DFT results

With r2SCAN, we obtain for MgPd₄GaAl₂ [R3̄m, no. 166] a shear modulus of 49.0 GPa, a Young's modulus of 132 GPa, a Poisson ratio of 0.35, a density of 8.17 g/cm³, a hydrostatic bulk modulus of 148 GPa and a universal anisotropy index of 1.3.